Within r2SCAN, orthorhombic Mn6C2O [Cmmm, no. 65] is found to have a net moment of 2.08 μB per atom. Within LDA+U, perovskite yttrium orthochromite (remark: not the ground state) is found to have a net moment of 0.60 μB per atom. Within rVV10, C12H12Br2Cl2CuN2 [P-1] (-1.5% biaxial strain in the (001) plane) is found to have a net moment of 0.03 μB per atom. When unstrained NiTlF3 (6H, P63/mmc) is measured, the saturation moment per atom is 0.084 μB (77 K). cubic perovskite NiTlF3 (biaxial ε_∥ = -1%, (110) plane) was studied in Hartree-Fock, where its net moment equals 0.00 μB per atom. tetragonal MoRb2OCl5 [I4mm, no. 107] (in the K2MoOCl5 lattice) was studied in PBEsol, where its net moment equals 0.11 μB per atom. rhombohedral MnLa2ZnO6 [R-3, no. 148] was studied in r2SCAN+rVV10, where its net moment equals 0.30 μB per atom. Within TASK, tetragonal SnNi2Rh [P4/mmm, no. 123] is found to have a net moment of 0.26 μB per atom. trigonal Sn4Ru6Pd [P3m1, no. 156] (at a pressure of 3 GPa) was studied in AM05+SOC, where its net moment equals 0.00 μB per atom. Ni2CoAl3 [P3m1] was studied in AM05, where its net moment equals 0.24 μB per atom. hexagonal CoFe3Nb2 [P63/mmc, no. 194] was studied in N12, where its net moment equals 0.38 μB per atom. cubic SnCr3N [Pm-3m, no. 221] was studied in HSE06, where its net moment equals 0.00 μB per atom. Within r2SCAN, monoclinic Cu5CoPt4 [C2/m, no. 12] is found to have a net moment of 0.27 μB per atom. Within AM05+U, trigonal V2MnBaK2O8 [P-3m1, no. 164] is found to have a net moment of 0.36 μB per atom. tetragonal MnTlCsCl4Br2 [I-4m2, no. 119] was studied in PBEsol+U, where its net moment equals 0.33 μB per atom. Within TASK, trigonal BiMnKCl6 [P312, no. 149] is found to have a net moment of 0.56 μB per atom. Within LDA, tetragonal Ti2ZrMoO8 [P422, no. 89] is found to have a net moment of 0.16 μB per atom. YFeIn5 [P4/mmm] was studied in r2SCAN (remark: not the ground state), where its net moment equals 0.29 μB per atom. fergusonite gadolinium orthoniobate was studied in DD-PBE0, where its net moment equals 1.17 μB per atom. Within PBEsol, monoclinic Hg3Mn2Se2Te3 [C2/m, no. 12] is found to have a net moment of 0.55 μB per atom. Sr2CoPt3Si4 [P-4m2] was studied in r2SCAN, where its net moment equals 0.12 μB per atom. Within r2SCAN, orthorhombic Pt3Co2Rh2Ir [Fmmm, no. 69] is found to have a net moment of 0.81 μB per atom. tetragonal Ni2CrZn5O8 [P4/mmm, no. 123] was studied in HSE06, where its net moment equals 0.47 μB per atom. Within r2SCAN, trigonal Cu7Co2 [P-31m, no. 162] (in the Co2Pt7 lattice) is found to have a net moment of 0.45 μB per atom. trigonal CuNi2 [P-3m1, no. 164] (+1.5% (0001) biaxial strain, out-of-plane dimension fixed) was studied in PBEsol, where its net moment equals 0.30 μB per atom. C10H2CuF12O4 [P-1] (at 4 GPa) was studied in r2SCAN+D3(BJ)-ATM, where its net moment equals 0.03 μB per atom. Within LDA, monoclinic Ir2Fe [C2/m, no. 12] (spin spiral, turn angle 120°) is found to have a net moment of 0.00 μB per atom. Within AM05, Rh3Co2 [Cmmm] is found to have a net moment of 0.87 μB per atom. Within r2SCAN+rVV10, tetragonal Ni12PtFe3 [P4/mmm, no. 123] is found to have a net moment of 1.13 μB per atom. Within LAK, cubic Al2Ti6C [Fm-3m, no. 225] is found to have a net moment of 0.25 μB per atom. Within PBEsol, tetragonal Al2CoMn [P4/mmm, no. 123] is found to have a net moment of 0.38 μB per atom. Within PBE, orthorhombic MnTaP [Pnma, no. 62] is found to have a net moment of 0.00 μB per atom. cubic ZnFeMnMo [F-43m, no. 216] was studied in WC, where its net moment equals 0.23 μB per atom.